DFT results

HISS gives an interstitially incorporated N₂ molecule in amorphous gallium-zinc oxide (Ga:Zn molar ratio of 5:1) (at a site beside a void where it rests at charge 0 as an N2 molecule, with N bonded to no metal, and N bonded to no metal, Fermi level at the conduction band minimum, against N2 gas) (remark: a learned potential made the glass; not checked against measurements; without dispersion; one site in one model) a defect formation energy E^f[X^q] for q = 0 of 1.08 eV.

rev-vdW-DF2 gives adsorbed CH₂C(C)CCH on the Ru/Si-terminated (110) surface of CsCl-type RuSi (remark: this method missed its lab check) a formation energy relative to CH₄(g) and H₂(g) of 7.28 eV.

r2SCAN+rVV10//rev-vdW-DF2 predicts that Si(CH₃)₂(N(CH₃)₂)(ads) on Mo(110) (remark: the same calculation in rev-vdW-DF2 missed its lab check) has a formation energy relative to CH₄(g), NH₃(g), SiH₄(g) and H₂(g) of -0.04 eV.

HISS gives F interstitial in amorphous In-Ga-O (In:Ga = 1:1) (at a site where it rests at charge -1 as a fluoride ion, with F bonded to Ga at 1.99 Å, In at 2.11 Å, Fermi level at the conduction band minimum, against ½F2) (remark: a learned potential made the glass; not checked against measurements; one site in one model) a defect formation energy E^f[X^q] for q = -1 of -3.58 eV.

HSE06 gives an interstitial O2 molecule in amorphous In-Ga-Zn oxide (In:Ga:Zn = 4:2:3) (at a site beside a void where it rests at charge 0 as a triplet O2 molecule, with O bonded to In at 2.51 Å, In at 2.64 Å, and O bonded to no metal, Fermi level at the conduction band minimum, against O2 gas) (remark: a learned potential made the glass; not checked against measurements, and a related check on crystals missed; without dispersion; one site in one model) a defect formation energy E^f[X^q] for q = 0 of 1.92 eV, a defect formation energy E^f[X^q] for q = -1 of 1.17 eV and a defect formation energy E^f[X^q] for q = -2 of 1.00 eV.

r2SCAN+rVV10//rev-vdW-DF2 predicts that CH₃CH₂CHC* on Ir(211) (remark: the same calculation in rev-vdW-DF2 missed its lab check) has a formation energy relative to CH₄(g) and H₂(g) of 2.44 eV.

HISS predicts that an O vacancy near the interface of HfO2 on GaN(0001) (2.5 Å into the amorphous HfO2 from interface 1, the Ga face, (0001), of GaN against HfO2, at a site bonded to 3 Hf, Fermi level at the VBM of GaN, against O2 molecules) (remark: one site in one model; the defect moves or rebonds away from this site; not checked against measurements) has an E^f (q = 0) of 4.99 eV.

rev-vdW-DF2 predicts that AlCpCl adsorbed on Al-terminated Al3Ti(110) (remark: this method missed its lab check) has a formation energy relative to Al(s), CH₄(g), HCl(g) and H₂(g) of 3.08 eV.